First-principles data

[r2SCAN+rVV10] Co(CO)₃(NO) adsorbed on the clean NiAl(110) surface, adsorbed as the whole molecule, 1.08 per square nanometre: minimum Co-Al distance between adsorbate Co and surface Al = 2.56 Å, minimum N-Al distance between adsorbate N and surface Al = 1.90 Å, minimum C-Ni distance between adsorbate C and surface Ni = 1.89 Å, minimum N-Ni distance between adsorbate N and surface Ni = 1.87 Å, minimum O-Al distance between adsorbate O and surface Al = 1.81 Å, largest change in N–O bond distance upon adsorption = 0.258 Å
[rev-vdW-DF2] Co(PF2)(PF3)2 adsorbed on Al/Co-terminated CoAl(110) (remark: the program warned about an electronic state): nearest surface Al distance from adsorbate Co = 2.36 Å, shortest Co(adsorbate)–Co(surface) bond length = 2.57 Å, nearest surface Co distance from adsorbate P = 2.16 Å, nearest surface Al distance from adsorbate P = 2.66 Å, longest cobalt-phosphorus bond length in the adsorbate = 2.17 Å, longest fluorine-phosphorus bond length in the adsorbate = 1.65 Å
[r2SCAN+rVV10] dicobalt hexacarbonyl tert-butylacetylene adsorbed on bare AlN(10-10), adsorbed as the whole molecule, 0.59 per square nanometre (remark: at best metastable, as a reacted form is lower in r2SCAN+rVV10): minimum Co-Al distance between adsorbate Co and surface Al = 2.62 Å, minimum O-Al distance between adsorbate O and surface Al = 1.97 Å, minimum C-N distance between adsorbate C and surface N = 1.38 Å, largest change in Co–C bond distance upon adsorption = 0.168 Å, largest-magnitude change in Co-Co bond length on adsorption (signed) = 0.157 Å, largest change in C–O bond distance upon adsorption = 0.127 Å